1. pristine Mo(110), surface Mo atom (bonded to 10 Mo, and to Cl of the adsorbate; level with the adsorbate-free surface's top heavy atom) beside intact adsorbed HfCl4, adsorption density 0.89 nm⁻²: r²SCAN on r²SCAN+rVV10 geometries Bader charge of Mo (ground state) 0.08 e, Bader charge of Mo (with the core hole, counting its charge) -0.35 e